Calculated properties

* clean copper (111) surface, reaction Si(NCO)4 → Si(NCO)3* + NCO* at a full inhibitor layer of aniline (bound by aniline → C6H6N* + ½ H2; 5.4 per nm²), 1.48 nm² cell, gas at 10 Pa: transition-state theory on r2SCAN+rVV10 (remark: not checked against measurements; a surface atom is drawn up, over an unknown barrier; from a constrained structure, not a true saddle; its electronic state is in doubt; with estimated vibrations) log₁₀ of the Arrhenius prefactor for the surface reaction starting from the adsorbed state, in s⁻¹, at 250 °C 11.8, log k (base 10, k in s⁻¹) for the surface reaction from the adsorbed state at 250 °C -21.3